First-principles data

Formula & System & Method & Remark & Ta 4f7/2 chemical shift referenced to the substrate's own Ta 4f7/2 line [eV] \\
\hline
clean c-TaN(100) with a distorted structure & surface Ta atom (bonded to 5 N, and to F of the adsorbate; 0.6 Å below the adsorbate-free surface's top heavy atom; one of 2 alike) beside intact adsorbed BF3, adsorbed at a surface density of 0.65 × 10¹⁴ per cm² & RPBE ΔSCF on r2SCAN+rVV10 geometries & its lab check passed, but had no case like this; the thin slab distorts; the surface is metastable, as it has a lower form; the slab is probably too thin, so it may be 0.4 eV off & -0.09 \\